Simulation summary

r2SCAN+rVV10, harmonic predicts that tetragonal CsSrBi [No. 129] (element: Cs) has a frequency of the lowest optical phonon at the zone's centre by r2SCAN with dispersion forces (negative if imaginary) of 33 cm⁻¹, a highest phonon at Γ without the LO shift by r2SCAN of 131 cm⁻¹, a lowest phonon among the waves that double the cell (negative if imaginary) by r2SCAN of 12 cm⁻¹, a most imaginary phonon (negative, or 0 if there is none) by r2SCAN of 0 cm⁻¹, a top of the phonon spectrum by r2SCAN of 147 cm⁻¹ and a mean phonon frequency by r2SCAN of 68 cm⁻¹.